At the DFT-r2SCAN level, a (100)-oriented ZnBa$_4$O surface (Cmcm, no. 63) shows a surface energy γ of 0.30 J/m2.
According to DFT-r2SCAN, a (112)-oriented Hf$_2$PbBaO$_6$ surface (Imm2, no. 44) has a surface energy γ of 1.25 J/m2.
According to DFT-r2SCAN, a (221)-oriented Rh$_5$Zr$_3$ surface (Cmcm, no. 63) has a surface energy γ of 2.11 J/m2.
At the r2SCAN+rVV10 level, a (2-1-12)-oriented Zn$_2$CaF$_6$ surface (P-31m, no. 162) shows a surface energy γ of 0.72 J/m2.
According to DFT-r2SCAN, the (010) surface of Ba4AlNbO8 (Cmmm) has a surface energy γ of 0.45 J/m2.
According to DFT-r2SCAN, the (111) surface of Ba2NiWO6 (Fm-3m) (remark: may be polar) has a surface energy γ of 1.51 J/m2.
At the DFT-r2SCAN level, a (001)-oriented Ni$_2$SrAs$_2$ surface (I4/mmm, no. 139) (nonmagnetic calculation) shows a surface energy γ of 0.86 J/m2.
According to DFT-r2SCAN, a (111)-oriented Co$_{21}$Ge$_2$B$_6$ surface (Fm-3m, no. 225) has a surface energy γ of 2.17 J/m2.
According to DFT-r2SCAN, a (011)-oriented zinc germanate surface (Pnma, no. 62) has a surface energy γ of 0.84 J/m2.
According to DFT-r2SCAN, a (132)-oriented SnAg$_2$TeS$_2$ surface (Imm2, no. 44) has a surface energy γ of 0.32 J/m2.
According to r2SCAN+U, the (100) ScMgBaF₇ surface (#14) has a surface energy γ of 0.51 J/m2.
According to DFT-r2SCAN, a (102)-oriented Zr$_3$Ba$_8$Sb$_4$O$_{24}$ surface (I4/mmm, no. 139) has a surface energy γ of 1.44 J/m2.
At the r2SCAN+rVV10 level, a (11-1)-oriented Ga$_3$Cu$_3$Te$_4$Se$_2$ surface (C2, no. 5) shows a surface energy γ of 0.50 J/m2.
At the DFT-r2SCAN level, a (101)-oriented Er$_3$B$_5$O$_{12}$ surface (Pmna, no. 53) shows a surface energy γ of 1.46 J/m2.
According to DFT-PBEsol, a (11-20)-oriented Ga$_2$Co$_3$Ta surface (P-3m1, no. 164) has a surface energy γ of 2.07 J/m2.
At the DFT-r2SCAN level, a (311)-oriented magnesium fluoride surface (Pa-3, no. 205) shows a surface energy γ of 0.86 J/m2.